Calculated properties

MFM capacitor at 0 V (ferroelectric: Pca21 Hf0.5Zr0.5O2 (001), both electrodes: Si-terminated CoSi2 (001)), 8 cation planes thick, ordered alloy, fluorite-type CoSi2 strained to fit the film, abrupt single-domain model, polarization counted from cubic fluorite, with 1/2 O removed and 1/2 F added for each outermost cation at its top interface, polarized away from the top interface / PBEsol on r2SCAN+rVV10 geometries (remark: not checked against measurements; the electrode is strained by up to 5.1%; includes any change in the interface's reconstruction) / energy change from the stoichiometric interface (relative to O2 and F2 at 0 K, uncorrected): 0.60 eV per O replaced